First-principles data

We ran harmonic transition-state theory on rev-vdW-DF2 on the reaction Ni(Me-amd)2* → Ni(CH3NC(CH3)NCH2)(Me-amd)* + H* on Ni/Si-terminated NiSi(010) (axes b < a < c) (Me-amd: N,N'-dimethylacetamidinate) (remark: this method missed its lab check on barriers; the surface itself rearranges; the barrier may be too low, as DFT didn't follow the whole path) and found that its log₁₀ of the forward rate constant kf (s⁻¹) at 200 °C is 3.6, its log₁₀ of the forward rate constant kf (s⁻¹) at 300 °C is 5.3, its log₁₀ of the forward rate constant kf (s⁻¹) at 400 °C is 6.5, its 300 °C reverse rate constant per site at unit coverages, log10(k/s⁻¹) is 1.4 and its common logarithm of the reaction probability per molecule striking the surface from the gas at 300 °C is 0.0.

We ran PBEsol ΔSCF on r²SCAN+rVV10 geometries on a surface O atom (bonded to 2 H and 2 La; donating an H bond to F, donating an H bond to O; 0.1 Å above the adsorbate-free surface's top heavy atom) beside reacted HF (split into F (on La) and H (on O)) on hydroxylated hexagonal La2O3(0001) surface at a coverage of 10.0 OH nm⁻² (surface coverage 0.83 nm⁻²) (remark: its lab check passed, but had no case like this; one of several forms of this termination; the surface is metastable, as it has a lower form; the substrate's O line converged slowly; other products may be lower; a little less sure, as it converged slowly) and found that its EB(O 1s) − EB(substrate O 1s) is 3.84 eV.